First-principles data

Q: What does r2SCAN+rVV10 give for fluorinated rutile-type TiO2(110) (restructured, F in on-top and bridging positions) after a surface uptake of 3.5 HF nm⁻² (1.15 nm² cell) (remark: a rebuilt layer, which a real surface needn't reach; from a provisional projection; sensitive to the slab's thickness)?
A: The ICOHP_avg,before of retained O–Ti back bonds for surface O that ends up bonded to 1 added H is -6.20 eV and the average O-Ti back-bond ICOHP after surface modification (unbroken bonds, surface O with 1 added H) is -4.07 eV.